Crystal  Case  Method  Remark  ¹⁷O quadrupole coupling constant (C_Q) [MHz]
InGaZnO4 quenched into the amorphous state at 270 K ps⁻¹  O atom (bonded to 1 In, 2 Ga and 1 Zn; 2.90 Å from the defect) at interstitial H (charge +1; as a hydroxyl; nearest metals Ga at 2.4 Å, Zn at 2.6 Å, Ga at 2.6 Å, In at 2.7 Å and In at 2.7 Å)  LAK on r2SCAN geometries  such values missed their lab check; a learned potential made the glass  -2.83